crystal; system; method; remark; electronic reaction energy [eV]; reaction free energy with each gas at 1 bar (200 °C) [eV]; reaction free energy with each gas at 1 bar (300 °C) [eV]; reaction free energy with each gas at 1 bar (400 °C) [eV]
reaction Ta(N(CH3)2)5(g) + 4 SiH3Cl(g) → TaSi2(s) + 2 SiH2Cl2(g) + 5 CH3NCH2(g) + 13/2 H2(g); -; RPBE//rev-vdW-DF2; this method missed its lab check, putting depositions too far uphill; 3.69; -2.91; -4.08; -5.26
the reaction MoCp(CO)2(NO)(g) + 4 H2O(g) → Mo(s) + 7 CO(g) + 13/2 H2(g) + 1/2 N2(g); -; r2SCAN+rVV10//rev-vdW-DF2; this method missed its lab check, putting depositions too far uphill; 9.05; 1.62; 0.40; -0.83
reaction Rh(CH2CHCH2)3(g) + 9/2 N2H4(g) → Rh(s) + 6 HCN(g) + 15/2 H2(g) + 3/2 N2(g) + 3 CH4(g); -; rev-vdW-DF2; this method missed its lab check, putting depositions too far uphill; 2.82; -7.72; -9.44; -11.17
the reaction NbBr5(g) + 13/2 SiH2I2(g) → NbSi2(s) + 5/4 SiBr4(g) + 13/4 SiI4(g) + 13/2 H2(g); -; RPBE//rev-vdW-DF2; this method missed its lab check, putting depositions too far uphill; -1.04; -2.29; -2.50; -2.73
reaction IrCp(CO)2(g) + 5 O2(g) → Ir(s) + 5 CO2(g) + 2 CO(g) + 5/2 H2(g); -; rev-vdW-DF2; this method missed its lab check, putting depositions too far uphill; -19.17; -21.52; -21.93; -22.35
reaction RuCp2(g) + 1/3 (CH3)3CNH2(g) → Ru(s) + 2 CpH(g) + 1/3 CH3CCH(g) + 1/3 HCN(g); -; RPBE//rev-vdW-DF2; this method missed its lab check, putting depositions too far uphill; 1.62; 0.28; 0.02; -0.22
the reaction Ni(dmap)2(g) + 2 SiH4(g) → NiSi2(s) + CH3N(CH3)CH2C(CH3)O(g) + CH3CHCH2(g) + CH3NCH2(g) + 4 H2(g) + H2O(g); dmap: 1-dimethylamino-2-propoxide; r2SCAN+rVV10//rev-vdW-DF2; this method missed its lab check, putting depositions too far uphill; 0.51; -3.68; -4.47; -5.26
TiSi2(s) formation via TiBr4(g) + 4 SiH2I2(g) → TiSi2(s) + 2 SiI2(g) + 4 HBr(g) + 4 HI(g); -; optB88-vdW//rev-vdW-DF2; this method missed its lab check, putting depositions too far uphill; 8.68; 5.26; 4.63; 3.99
reaction 7 Al(CH3CH(CH2)CH3)3(g) + Ti(N(CH3)2)4(g) → Al3Ti(s) + 4 Al(CH3CH(CH2)CH3)2(N(CH3)2)(g) + 13/2 CH3CH(CH3)CH3(g) + 13/2 CH3C(CH2)CH3(g); -; optB88-vdW//rev-vdW-DF2; this method missed its lab check, putting depositions too far uphill; -0.68; -7.19; -8.49; -9.76
overall reaction Mo(PF3)6 (g) + 2SiCl4 (g) + 4H2 (g) → MoSi2 (s) + 6PF3 (g) + 8HCl (g); -; rev-vdW-DF2; this method missed its lab check, putting depositions too far uphill; 7.56; 1.62; 0.47; -0.66
reaction Rh(C2H4)2Cp(g) + Al(CH3)3(g) + 20/17 H2(g) → RhAl(s) + 19/17 CpH(g) + 2 C2H4(g) + 41/17 CH4(g); -; rev-vdW-DF2; this method missed its lab check, putting depositions too far uphill; -3.13; -4.38; -4.66; -4.93
the reaction Ir(EtCp)(cod)(g) + Al(CH3)3(g) → IrAl(s) + 18/7 cyclo[C(CCH2)CHCHCHCH](g) + 51/7 H2(g); cod: 1,5-cyclooctadiene; r2SCAN+rVV10//rev-vdW-DF2; this method missed its lab check, putting depositions too far uphill; 7.85; 1.35; 0.31; -0.74
reaction Co(CO)3(NO)(g) + 2 SiH4(g) → CoSi2(s) + 3 CO(g) + 3/2 H2(g) + NH3(g) + H2O(g); -; optB88-vdW//rev-vdW-DF2; this method missed its lab check, putting depositions too far uphill; -1.81; -3.70; -4.13; -4.56
reaction Cu(P(CH3)3)(acac)(g) + 3 Al(CH3)3(g) → CuAl2(s) + Al(acac)(CH3)2(g) + P(CH3)3(g) + 7/3 CH3CCH(g) + 35/6 H2(g); acac: acetylacetonate; RPBE//rev-vdW-DF2; this method missed its lab check, putting depositions too far uphill; 4.21; 0.26; -0.36; -0.98
net deposition reaction WCl6 (g) + 5⁄3 Si3H8 (g) -> WSi2 (s) + 3 SiCl2 (g) + 20⁄3 H2 (g); -; optB88-vdW//rev-vdW-DF2; this method missed its lab check, putting depositions too far uphill; -0.33; -4.76; -5.59; -6.43
overall reaction 2 RuH2(PF3)4(g) + 6 SiH3Cl(g) → Ru2Si3(s) + 8 PF3(g) + 3 SiCl2(g) + 11 H2(g); -; rev-vdW-DF2; this method missed its lab check, putting depositions too far uphill; 4.59; -5.38; -7.24; -9.10
reaction 3 Rh(acac)3(g) + 2 Si2H6(g) → Rh3Si4(s) + 9 CH3CCH(g) + 9 CH2CO(g) + 3/2 H2(g) + 9 H2O(g); acac: acetylacetonate; rev-vdW-DF2; this method missed its lab check, putting depositions too far uphill; 22.25; 2.00; -1.87; -5.70
reaction 3 Mo(CO)6(g) + 2 Si2Cl6(g) → Mo3Si(s) + 3 SiCl4(g) + 18 CO(g); -; rev-vdW-DF2; this method missed its lab check, putting depositions too far uphill; 13.82; 2.03; -0.20; -2.40